At the optB86b-vdW level, a bilayer of GaSe-type Ga2SSe (Se-Ga-Ga-S from the bottom) on ZrS2 in AbC BaaB stacking (registry given bottom first, anions in caps, strained to a shared lattice constant a) (remark: not checked against measurements; sensitive to the choice of valence shells) shows an energy relative to AbC AccA stacking of 16.59 meV per unit cell and a vertical distance between the nearest atomic planes of adjacent layers of 3.157 Å.
At the LDA level, a bilayer of GaSe-type GaInSe2 (Se-In-Ga-Se from the bottom) on ZrSe2 in AbC BaaB stacking (registry given bottom first, anions in caps, strained to a shared lattice constant a) (remark: not checked against measurements) shows an energy relative to AbC AccA stacking of 25.14 meV per unit cell, a vertical distance between the nearest atomic planes of adjacent layers of 2.997 Å, an electrostatic potential of the top vacuum region relative to the bottom one of 234.0 mV, a frequency of the shearing vibration between rigid layers of 9.8 cm^-1 and an ω_LBM (rigid layers) of 28.0 cm^-1.